## S<sub>3</sub>Se<sub>3</sub>Sn<sub>2</sub>V in P3m1, under biaxial strain of -2% in the (0001) plane
PBE+D3(BJ) results
strain normal to the (0001) plane: 1.752 %

## AlLiO<sub>6</sub>Sn<sub>2</sub> in R3, under biaxial strain of +2.4% in the (0001) plane
PBEsol results
strain normal to the (0001) plane: -1.459 %

## AlGa<sub>3</sub>O<sub>6</sub> in R3, under biaxial strain of -1% in the (0001) plane
PBE results
strain normal to the (0001) plane: 0.672 %

## L11 CuPt, under biaxial strain of +0.5% in the (0001) plane
r2SCAN results
strain normal to the (0001) plane: -0.428 %

## InGaSe2 in P-3m1, +2.4% biaxial strain in the (0001) plane
PBE+D3(BJ) results
strain normal to the (0001) plane: -1.598 %

## CaBe2CS in P3m1, +1.2% biaxial strain in the (0001) plane
PBE results
strain normal to the (0001) plane: -0.480 %

## CdMgO<sub>4</sub>Zn<sub>2</sub> in P3m1, under biaxial strain of +1.5% in the (0001) plane
r2SCAN results
strain normal to the (0001) plane: -1.486 %

## potassium aluminium molybdate (KAlMo<sub>2</sub>O<sub>8</sub>) in P-3m1, under biaxial strain of +2.4% in the (0001) plane
PBE results
strain normal to the (0001) plane: -1.935 %